First-principles data

Sc4PtAu2Zn (R-3m), (11-20) surface, film thickness 7.0 Å; r2SCAN+SOC; calculated bandgap 0.00 eV
Ca4InSnGe4 (P4/m); HSE06 hybrid DFT; calculated bandgap 0.00 eV
Rb2NbBr2I4 (C2/m); HSE03 (remark: doubtful: a missing or small moment may come from starting with too little spin, or none); calculated bandgap 0.00 eV
Sc6RuCo (I4/mmm); AM05; calculated bandgap 0.00 eV